Simulation summary

According to SCAN, HfTiSiGeO8 in Imm2, #44 (remark: doubtful: the cell and its end members may not have kept one structure) has a ΔH_mix relative to HfTiGe2O8 (Imm2) and HfTiSi2O8 (Imm2) of 2.830 meV per atom.